Computed values

TiO2(101) [I41/amd]/CoF2(100); r²SCAN+rVV10; interface separation energy 0.851 J/m^2; minimum interfacial distance 1.87 Å; dipole-induced potential shift at the interface 0.0597 eV
Ta(110) coating on LaScO3(100) (orthorhombic perovskite type); r²SCAN+rVV10 (remark: this method failed a lab check: a work of adhesion's change between two substrates); work of interfacial separation per unit area 2.13 J/m^2; adhesion work (no more than twice the surface energy of the metal) 2.13 J/m^2; equilibrium contact angle 105 °
GaSb(111)A/Bi4Te3(10-14); r²SCAN+rVV10; interface separation energy 0.864 J/m^2; minimum interfacial distance 2.71 Å; dipole-induced potential shift at the interface 0.210 eV
LaZn5(0001)/SiGe(110); r²SCAN+rVV10 (remark: this method failed a lab check: work of separation); interface separation energy 2.16 J/m^2
KMgF3(100)/rhombohedral BaTiO3(11-20), coincidence cell 2; r²SCAN+rVV10; interface separation energy 0.860 J/m^2; minimum interfacial distance 2.02 Å; dipole-induced potential shift at the interface 0.0378 eV
Pm-3m ScF3(110) on Fd-3m ZnGa2O4(110), fit 2; r²SCAN+rVV10; interface separation energy 1.76 J/m^2; minimum interfacial distance 1.95 Å; dipole-induced potential shift at the interface 1.40 eV
Ho(0001)/hexagonal GaN(10-10); r²SCAN+rVV10 (remark: this method failed a lab check: work of separation); interface separation energy 3.31 J/m^2
I-42d CuInS2(101) on P63/mmc WS2(0001); r²SCAN+rVV10; interface separation energy 0.214 J/m^2; minimum interfacial distance 2.35 Å; dipole-induced potential shift at the interface 0.499 eV
P4/nmm WO3(001) on P-31m SrSb2O6(10-12); r²SCAN+rVV10; interface separation energy 0.757 J/m^2; minimum interfacial distance 2.01 Å; dipole-induced potential shift at the interface -0.356 eV
KMgF3(100)/BeO(10-10); r²SCAN+rVV10; interface separation energy 1.01 J/m^2; minimum interfacial distance 1.60 Å; dipole-induced potential shift at the interface -1.68 eV
ZrN(100)/Ac(100); r²SCAN+rVV10; interface separation energy 1.30 J/m^2; minimum interfacial distance 2.92 Å; V_CPD -0.565 eV
P42/mnm RuO2(100) on P-6m2 GaSe(0001), fit 2; r²SCAN+rVV10 (remark: this method failed a lab check: work of separation); interface separation energy 0.359 J/m^2
KZnF3(100)/perovskite CaSnO3(010); r²SCAN+rVV10; interface separation energy 2.16 J/m^2; minimum interfacial distance 1.93 Å; dipole-induced potential shift at the interface 0.833 eV
Ir(001) coating on La2SiO5(−101) (X1 oxyorthosilicate type); r²SCAN+rVV10 (remark: this method failed a lab check: a work of adhesion's change between two substrates); work of interfacial separation per unit area 1.38 J/m^2; adhesion work (no more than twice the surface energy of the metal) 1.38 J/m^2; equilibrium contact angle 128 °
Sc3InN(111)/AlN(0001)A; r²SCAN+rVV10 (remark: this method failed a lab check: work of separation); interface separation energy 4.18 J/m^2
F-43m AlSb(110) on Cc Ga2Se3(010); r²SCAN+rVV10; interface separation energy 0.537 J/m^2; minimum interfacial distance 2.46 Å; dipole-induced potential shift at the interface 0.00765 eV